DFT results

compound; space group; case; functional; remark; surface energy per unit area [J m⁻²]
Co4PdNi (11-20); #187; 7.6 Å thick; WC; doubtful: it includes the strain energy of another functional's geometry; 2.78
Ba2Si3O8 (001); #14; 13.9 Å thick; HSEsol; doubtful: it includes the strain energy of another functional's geometry; 1.12
Sc5AuCu4 (101); #123; 12.7 Å thick; r²SCAN+D3(BJ); -; 1.97
Ta4W4Mo3 (100); #12; 14.3 Å thick; r²SCAN+rVV10; -; 3.73
CuGaGe (110); #216; 8.2 Å thick; LDA; doubtful: it includes the strain energy of another functional's geometry; 0.96
CaPd2GaGe (100); #129; 4.2 Å thick; HSE06; doubtful: it includes the strain energy of another functional's geometry; 0.96
Sn3AsTe2 (001); #12; 6.6 Å thick; r²SCAN; -; 0.27
ZrCoGe; P4/nmm; (001) surface, 12.8 Å film; PBEsol; -; 1.48
MgTiAu4; P4/mmm; (110) surface, 4.8 Å film; PBEsol; -; 1.14
Hf2NbC3; I4/mmm; (001) surface, 13.6 Å film; r²SCAN; -; 1.84
YSc2S3 (11-20); #164; 3.7 Å thick; r²SCAN; -; 1.13
MgIrZn2 (100); #119; 7.5 Å thick; r²SCAN; -; 1.47
BaAl2Ti2O8 (10-11); #147; 8.2 Å thick; SevenNet-l3i5 (machine-learned potential); -; 0.73
CaNbO4 (110); #2; 7.5 Å thick; PBEsol; -; 0.58
ordered Sc0.75In0.25N (100); #139; 4.5 Å thick; LAK; doubtful: it includes the strain energy of another functional's geometry; 1.08
BaWN3 (110); #12; 14.9 Å thick; PBEsol; -; 0.65
FePt2 (001); #139; 11.3 Å thick; HSEsol; doubtful: it includes the strain energy of another functional's geometry; 1.73
La5IrGa2 (010); #55; 18.1 Å thick; r²SCAN+SOC; doubtful: it includes the strain energy of another functional's geometry; 0.84
ZrRhAu; I4mm; (100) surface, 8.5 Å film; r²SCAN+SOC; doubtful: it includes the strain energy of another functional's geometry; 2.07
Pt8Pd (110); #139; 17.6 Å thick; BEEF-vdW; doubtful: it includes the strain energy of another functional's geometry; 1.82
BaTiH4 (11-20); #166; 8.6 Å thick; BLYP; doubtful: it includes the strain energy of another functional's geometry; -0.31
Pt2NiIn4 (10-11); #166; 10.9 Å thick; r²SCAN; -; 0.83
BiTaO4; Cm; (010) surface, 7.9 Å film; WC; doubtful: it includes the strain energy of another functional's geometry; 0.59
YMoN3 (100); #40; 11.2 Å thick; mBEEF; doubtful: it includes the strain energy of another functional's geometry; 1.21